Simulation summary

With DFT (r2SCAN), we obtain for Sc7Sn3N2 (scandium tin nitride) [I4/mmm] a n(Sc 3d) per atom summed over filled states of 1.8, an occupied Sc 3d band centre relative to EF of -2.51 eV, a n(Sn 5s) per atom summed over filled states of 1.4, an occupied Sn 5s band centre relative to EF of -8.09 eV, a n(Sn 5p) per atom summed over filled states of 3.4 and an occupied Sn 5p band centre relative to EF of -2.61 eV.